{"formula": "NaAcTe2", "sg": "R-3m", "case": "(11-20) surface, 9.4 Å film", "xc": "HSE06", "electron affinity χ [eV]": 2.5}
{"formula": "Au8Ag3", "sg": "C2/m", "xc": "PET-OMat-S (machine-learned potential)", "wavenumber of the lowest-lying optical phonon at the Brillouin zone centre (negative if imaginary) [cm-1]": 35.05}
{"formula": "Sr2AgZn intermetallic", "sg": "P4/mmm", "case": "(110) surface plane, film 8.2 angstroms in thickness", "xc": "r²SCAN+SOC", "work function Φ [eV]": 2.7}
{"formula": "SnSi3C", "sg": "R3m", "case": "neutral Si vacancy (site 1 of 6), vs. pure elements, 40 atoms/cell", "xc": "r²SCAN+SOC", "defect formation enthalpy ΔH_f [eV]": 1.7}
{"formula": "TiPtCuAl", "sg": "F-43m", "case": "(110) surface, 8.6 Å film", "xc": "HSE06", "remark": "doubtful: it includes the strain energy of another functional's geometry", "E_surf [J m⁻²]": 1.9}
{"formula": "TiPdNiAl intermetallic", "sg": "F-43m", "case": "neutral Ti vacancy, vs. pure elements, 32 atoms/cell", "xc": "SCAN", "remark": "doubtful: it includes the strain energy of another functional's geometry", "defect formation enthalpy ΔH_f [eV]": 1.7}
{"formula": "Ta12FeOsRu2 intermetallic", "sg": "Cm", "xc": "r²SCAN", "mean Fe–neighbor distance (8 nearest neighbors) [Å]": 2.761, "mean Os–neighbor distance (8 nearest neighbors) [Å]": 2.773}
{"formula": "TiRh5Ga4 intermetallic", "sg": "P4/mmm", "xc": "r²SCAN", "cell volume per atom [Å³ per atom]": 14}
{"formula": "ZrTiFe2 intermetallic", "sg": "P4/mmm", "case": "(110) surface plane, film 4.3 angstroms in thickness", "xc": "PET-OMat-S (machine-learned potential)", "E_surf [J m⁻²]": 1.8}
{"formula": "potassium iridium bromide (K2IrBr6)", "sg": "C2/m", "case": "(001) surface plane, film 11.9 angstroms in thickness", "xc": "HSE06", "remark": "doubtful", "electron affinity χ [eV]": 5.7}
{"formula": "NbSi4C5", "sg": "P3m1", "case": "neutral Li in an interstitial position, 70-atom simulation cell", "xc": "LDA", "N(E) within ~0.4 eV of E_F [states/eV per atom]": 0.212}
{"formula": "silver hafnium chloride (Ag2HfCl6)", "sg": "P-31m", "xc": "LDA", "m_e* [m₀]": 0.61}